First-principles data

DFT (r2SCAN) run on Al6Re (space group Cmcm, #63) finished: formation energy per atom = -0.21 eV atom⁻¹
r²SCAN+rVV10 run on SiC (space group P-3m1) finished: mass density = 3.20 g/cm^3, E_hull (compound itself excluded from the hull) = 67 meV atom⁻¹, cohesive energy per atom = 6.52 eV atom⁻¹; vs lab value: SiC (hexagonal, P63mc): density 3.16 g/cm³; SiC (phase not stated): cohesive energy 6.15 eV per atom
DFT (r2SCAN) run on Al8LaBa3 (space group Pmma, #51) finished: V/N = 26.4 Å³ per atom
DFT (r2SCAN) run on Au3Mo2Ti3C4 (space group P6_3/mmc, #194) finished: V/N = 12.6 Å³ per atom
r²SCANh run on Zn3MgO4 (space group Pmc2_1, #26) finished: V/N = 11.7 Å³ per atom
DFT (r2SCAN) run on Rh2Mg2Lu (space group I4/mmm, #139) finished: V/N = 17.5 Å³ per atom
DFT (r2SCAN) run on FeSi22O48As (space group P1, #1) finished: bulk modulus = 38 GPa
DFT (r2SCAN) run on gamma AlTi finished: V/N = 16.1 Å³ per atom